When an O atom (bonded to 3 In and 1 Ga at 1.87 to 2.41 Å) in amorphous In-Ga-Zn-O (In:Ga:Zn = 2:3:1) (defect-free, melt-quenched sample 5) is calculated with r2SCAN with semicore states (remark: such values missed their lab check; a learned potential made the glass), the ¹⁷O C_Q is 3.93 MHz.

We ran LAK on r2SCAN geometries on an O atom (bonded to 3 In and 1 Zn at 2.10 to 2.23 Å) in amorphous In-Zn oxide (In:Zn = 2:1) (defect-free, quenched sample 3) (remark: such values missed their lab check; a learned potential made the glass) and found that its ¹⁷O C_Q is -1.92 MHz.

We ran G0W0@ωB97X-D3(BJ)//ωB97X-D3(BJ) on gaseous CH2SH (name: sulfanylmethyl radical) (remark: not checked against measurements) and found that its ionisation energy of occupied level 1, counted from the highest, degenerate levels grouped is 7.7 eV, its ionisation energy of occupied level 2, counted from the highest, degenerate levels grouped is 10.7 eV, its ionisation energy of occupied level 3, counted from the highest, degenerate levels grouped is 12.0 eV, its ionisation energy of occupied level 4, counted from the highest, degenerate levels grouped is 12.6 eV, its ionisation energy of occupied level 5, counted from the highest, degenerate levels grouped is 12.8 eV and its ionisation energy of occupied level 6, counted from the highest, degenerate levels grouped is 14.5 eV.

We ran r²SCAN on an O atom (bonded to 1 In and 3 Zn; 3.76 Å from the defect) at an O vacancy (charge +2; the missing O was bonded to 3 In and 1 Zn; nearest metals In at 2.3 Å, In at 2.4 Å, In at 2.7 Å, Zn at 2.8 Å and Zn at 3.2 Å) in a-InZnO (In:Zn = 1:5) (remark: not checked against measurements; a learned potential made the glass; without the cell's charged background, about 0.2 eV higher per unit of positive charge; with the core hole its sign may differ) and found that its initial-state ΔBE(O 1s) vs. the O mean in the defect-free film is 0.46 eV and its O 1s binding energy shift without final-state effects, relative to the same atom in the absence of the defect is -0.05 eV.

When silicon-site nickel in Si<sub>2</sub>CN<sub>4</sub> (space group Aea2, #41) is calculated with r²SCAN, the Bader charge of the Ni atom in charge state -1 is 1.32 e and the Bader charge of the Ni atom in charge state -2 is 1.16 e.

When an isolated slab with 6 metal-atom layers built from bulk P21/c Hf<sub>0.5</sub>Zr<sub>0.5</sub>O<sub>2</sub> in the (-111) orientation (plane-by-plane Hf–Zr alternation, no passivation, Lu_Hf ×2 and V_O ×1 per 44 Å², dopants in the outermost cation plane) is calculated with LDA on r2SCAN+rVV10 geometries (remark: the same calculation in r2SCAN+rVV10 missed its lab check), the E(Lu at site) − E(Lu at mid-film), negative if favorable is -0.863 eV per Lu.

We ran LAK on r2SCAN geometries on an O atom (bonded to 5 Zn; to 4 Zn without the defect; 2.53 Å from the defect) at an O vacancy with one H 2.2 Å away (charge -1; as H on metal; the missing O was bonded to 1 In and 3 Zn; the metals nearest to the vacant site are Zn at 1.6 Å, In at 1.9 Å, Zn at 2.1 Å, Zn at 2.2 Å and Zn at 3.2 Å) in amorphous In-Zn oxide (In:Zn = 1:3) (remark: such values missed their lab check; a learned potential made the glass; the structure isn't a minimum in HSE06; it may ionize in a larger cell; metals trap two of the electrons, and in HSE06 such forms are almost never as stable as charge +1) and found that its ¹⁷O C_Q is 1.51 MHz.

We ran r2SCAN+rVV10 on Cu_6 cluster on the clean GaAs(110) surface (lowest total energy among the structures sampled, no cluster-surface reaction) (remark: this method missed its lab check; an atom lies within the surface; includes a change of depth between the clusters; a larger cell may hold a lower, longer shape; rests on an intact structure that is metastable against reacting with the surface) and found that its fragmentation energy into adsorbed clusters of 4 and 2 atoms is 0.35 eV and its fragmentation energy into adsorbed clusters of 3 and 3 atoms is 1.21 eV.

We ran LAK on r2SCAN geometries on a Ga atom (neighbours O at 1.82, 1.83 and 1.85 Å; H at 1.59 Å; nearest metal Zn at 2.86 Å; 1.59 Å from the defect) at an O vacancy with one H 2.5 Å away (charge -1; as H on metal; the missing O was bonded to 1 In and 2 Zn; the metals nearest to the vacant site are Zn at 1.2 Å, In at 1.9 Å, Zn at 2.8 Å, Ga at 3.1 Å and Ga at 3.4 Å) in InGaZnO<sub>4</sub> (amorphous, low density, 5.24 g/cm³) (remark: such values missed their lab check; a learned potential made the glass; metals trap two of the electrons, and in HSE06 such forms are almost never as stable as charge +1) and found that its C_Q (e²qQ/h) of ⁷¹Ga is 4.8 MHz and its EFG asymmetry parameter η is 0.20.

When an O atom (bonded to 2 Ga and 1 Zn; 3.18 Å from the defect) at an O vacancy holding one H (charge +1; as H on metal; the missing O was bonded to 3 Ga; nearest metals Ga at 1.7 Å, Ga at 2.3 Å, Ga at 2.5 Å, Ga at 2.9 Å and Ga at 3.3 Å) in a-GaZnO (Ga:Zn = 5:1) is calculated with LAK on r2SCAN geometries (remark: such values missed their lab check; a learned potential made the glass), the ¹⁷O C_Q is 6.02 MHz.

We ran HSE06 on r2SCAN geometries on a Ga atom (bonded to 4 O; to 5 O without the defect; 2.14 Å from the defect) at an O vacancy with two H 3.9 and 4.1 Å away (charge 0; as two H on metals; the missing O was bonded to 3 Ga; the metals nearest to the vacant site are Ga at 2.1 Å, Ga at 2.1 Å, Ga at 2.8 Å, Ga at 2.9 Å and Ga at 2.9 Å) in a-InGaO (In:Ga = 1:5) (remark: such values missed their lab check; a learned potential made the glass; includes a lasting rearrangement of the glass) and found that its C_Q (e²qQ/h) of ⁷¹Ga is -21.2 MHz.

We ran r2SCAN-D4/SMD//B3LYP-D4 on the Y-O hydrolysis step in acidic wet etching of Y<sub>2</sub>O<sub>3</sub> (modeled by the Y(OH)F(H<sub>2</sub>O)-OY(OH)<sub>2</sub>(H<sub>2</sub>O) cluster) with aqueous H<sub>3</sub>O⁺ (with 3 extra water molecules treated explicitly, 1 mol L⁻¹ etchant, via hydrolysis) (remark: this method missed its lab check; the change with temperature is unreliable; the metal has fewer neighbors than in many solids, so may react far more easily than its film; the metal may hold too few waters; ωB97M-V's barriers on metals are below measured ones; forms with a further bridge, which can be much lower, were left out) and found that its log10 of the pseudo-first-order Eyring rate constant per bond in s⁻¹ at 80 °C and 1 mol/L etchant is 6.3 and its log10 of the pseudo-first-order Eyring rate constant per bond in s⁻¹ at 160 °C and 1 mol/L etchant is 7.2.

We ran transition-state theory on r2SCAN+rVV10 with rev-vdW-DF2's prefactor on an isolated Bi adatom on clean, distorted cubic TaN(100) (remark: this method missed its lab check on barriers; the slab's magnetism may be an artefact; a soft, vacancy-free slab, unlike the real crystal) and found that its jump rate per path along the easiest diffusion direction at 25 °C is 1.7e+07 s⁻¹, its jump rate per path along the easiest diffusion direction at 100 °C is 1.5e+08 s⁻¹, its jump rate per path along the easiest diffusion direction at 250 °C is 1.8e+09 s⁻¹ and its jump rate per path along the easiest diffusion direction at 400 °C is 7.2e+09 s⁻¹.

We ran ωB97M-V/SMD//B3LYP-D4 on Si–Si bond scission by NH<sub>2</sub>O⁻ in water for the silicon model cluster SiH(SiH<sub>3</sub>)(OH)–SiH<sub>3</sub> (1 M etchant, 3 more waters treated explicitly, associative channel) (remark: this method missed its lab check) and found that its maximum Gibbs energy rise from the reactants or any minimum to a later transition state at 25 °C is 28.0 kJ mol⁻¹ and its log10 of the pseudo-first-order Eyring rate constant per bond in s⁻¹ at 25 °C and 1 mol/L etchant is 7.9.

When germanium-site copper in ordered GeSe<sub>0.25</sub>S<sub>0.75</sub> (space group P-1, #2) (ordered alloy, 2i site coordinated by 2 S and 1 Se, mean distance 2.48 Å) is calculated with DD-RSH-CAM (remark: this method missed its lab check on levels), the zero-phonon transition energy for electron capture by the q = 0 defect is 1.26 eV, the Franck–Condon relaxation energy on electron trapping by the 0 charge state is 0.25 eV, the mean phonon energy ħω for electron capture at q = 0 is 20 meV, the lower limit of the Huang-Rhys parameter for electron capture at q = 0 is 12.2, the classical activation energy for non-radiative electron capture by a centre of charge 0 is 1.03 eV and the vertical emission energy for radiative electron capture by the 0 state is 1.01 eV.

When the band of the Si-H stretch of SiH bonded to three Si (2 modes per cell) beside the reacting site before the step SiH2Cl2(g) → SiHCl2* + H* (at two bonded surface atoms (bare Si and bare Si)) on otherwise hydrogen-terminated Si(110) surface (lateral cell size 1.3 nm²) is calculated with r2SCAN+rVV10, the lowest harmonic frequency in the band is 2133 cm-1 and the harmonic wave number of the uppermost mode in the band is 2145 cm-1.